{"formula": "AlPt3Sc2", "sg": "R-3m, rhombohedral", "case": "neutral aluminum on the platinum site (Al_Pt), 24-atom supercell, referenced to the pure elements", "xc": "r2SCAN+rVV10", "formation energy [eV]": 0.63}
{"formula": "B2In3Rh6Sn2", "sg": "P-62m, hexagonal", "case": "neutral indium on the rhodium site (In_Rh), 26-atom supercell, referenced to the pure elements", "xc": "hybrid DFT (HSE06)", "remark": "doubtful: it includes the strain energy of another functional's geometry", "formation energy [eV]": 1.62}
{"formula": "Co2FeNi4Pd", "sg": "P-4m2, tetragonal", "case": "neutral palladium vacancy defect (Vac_Pd), 32-atom supercell, referenced to the pure elements", "xc": "DFT-PBEsol", "formation energy [eV]": 2.02}
{"formula": "Cu2HfSn4Zr", "sg": "P4mm, tetragonal", "case": "neutral zirconium on the copper site (Zr_Cu), 32-atom supercell, referenced to the pure elements", "xc": "DFT-PBEsol", "remark": "doubtful", "formation energy [eV]": 0.79}